Computed values

an extra Ca atom in hydrogenated amorphous silicon, with 10% H, charge +1, mean over cells' lowest sites | r²SCAN (remark: this method missed its lab check; a learned potential made the glass; charge or spin leaves the guest in some cells) | shortest interatomic distance from Ca: 2.55 Å